Computed values

With r²SCAN+U, we obtain for Ba3SrU2O9 (C2) a highest spin moment in any atom-centred sphere of 0.88 μ_B, an average spin splitting in the highest 1 eV of occupied states of 0.002 eV, an avg. spin splitting (CBM to CBM + 1 eV) of 0.011 eV and an energy of the most stable non-altermagnetic spin configuration with respect to the most stable altermagnetic one of 0.0 meV per magnetic atom.